DFT results

* YBeGe2 in Cmcm, (011) slab: r²SCAN+rVV10 surface energy σ 0.90 J/m²
* yttrium disulfide in P4/nmm: vdW-DF3-opt2 density 4.37 g/cm³, E_hull (compound itself excluded from the hull) 39 meV per atom, total DOS at the Fermi energy 0.16 per eV per atom; vs observed: YS2 (phase not stated): density 4.25 g/cm³